Al_2/Si(100)-p(2×2), clean, asymmetric dimers, lowest form found, unreacted with the surface by HSE06+D3(BJ)//r²SCAN+rVV10 (remark: the same calculation in r2SCAN+rVV10 missed its lab check; the program warned about an electronic state) => binding energy per atom against isolated adatoms (positive if bound) 0.67 eV, energy to detach one atom as an isolated adatom 1.34 eV, binding energy per atom against free atoms (positive if bound) 3.81 eV
reaction Ru(PF3)5(g) + 15/2 N2H4(g) → Ru(s) + 15/2 N2(g) + 5 PH3(g) + 15 HF(g) by r²SCAN+rVV10//rev-vdW-DF2 (remark: this method missed its lab check, putting depositions too far uphill) => electronic reaction energy 10.05 eV, reaction free energy with each gas at 1 bar (200 °C) -5.91 eV, reaction free energy with each gas at 1 bar (300 °C) -8.68 eV, reaction free energy with each gas at 1 bar (400 °C) -11.46 eV
a-InGaZnO4 (6.9 OH/nm²), N atom (bonded to 2 C and Hf, and to Ga of the surface) of intact adsorbed HfCp(NMe2)3, coverage 0.86 per nm² by HSE06 ΔSCF on r²SCAN+rVV10 geometries (remark: its lab check passed, but had no case like this; one small patch, and a learned potential made the glass; the surface is metastable, as it has a lower form) => core-level N 1s binding energy (from the vacuum level of the adsorbate-free surface, calibrated to one measured line) 403.37 eV
alpha-quartz SiO2 (space group P3221, no. 154), Li_i center, charge 0, spin 1/2, about C1 symmetry, nucleus: O with 2 Si at 1.61 to 1.63 Å, 3.29 Å from the atom with the most spin by HSE (remark: this charge is never the stable one; its structure isn't quite that of the measured centre) => net p spin on the atom (in its PAW sphere) 0.008 electrons
bare Cu(111), Si atom (bonded to 2 H, and to 2 Cu of the surface) of intact adsorbed SiH2I2, coverage 1.14 per nm² by r²SCAN ΔSCF on r²SCAN+rVV10 geometries (remark: its lab check passed, but had no case like this; partly dissociated, with a bond stretched by over 18%; at best metastable, as a reacted form is lower) => core-level Si 2p3/2 binding energy (from the Fermi level, calibrated to one measured line) 100.17 eV
bixbyite In2O3 (space group Ia-3), C on O's site next to F on O's site, in its lowest form at each charge by HSE (remark: the pair may not be bound; its two charges lie on unlike sites or axes; not checked against measurements) => transition level above the valence band top at a hydrostatic volume change of -1.5% (+3/+1) 2.327 eV, transition level above the valence band top at a hydrostatic volume change of +1.5% (+3/+1) 2.464 eV, transition level above the valence band top at -2% biaxial strain in the (001) plane in the most favourable orientation (+3/+1) 2.215 eV, transition level above the valence band top at +2% biaxial strain in the (001) plane in the most favourable orientation (+3/+1) 2.447 eV, transition level above the valence band top at -1% strain under uniaxial stress along [110] in the most favourable orientation (+3/+1) 2.373 eV, transition level above the valence band top at +1% strain under uniaxial stress along [110] in the most favourable orientation (+3/+1) 2.371 eV
HexSH adsorbed on Mo(110), with half a layer of O in threefold hollows (2×1), coverage 0.89 per nm², intact by vdW-DF2 (remark: not checked against measurements; at best metastable, as a reacted form is lower in r2SCAN+rVV10) => adsorption energy (negative if bound) -1.02 eV
4H-SiC (space group P63mc), B on C's site next to a vacancy of C, 4H polytype, charge -1, on the C site with 4 Si at 1.89 Å, atom: C with 4 Si at 1.85 to 1.89 Å, 3.1 Å from the defect by PBEsol ΔSCF on r²SCAN geometries (remark: such values missed their lab check) => core-level C 1s binding-energy shift (relative to the same site in the perfect crystal) -0.65 eV, core-level C 1s binding-energy shift (relative to the mean over C's sites in the perfect crystal) -0.68 eV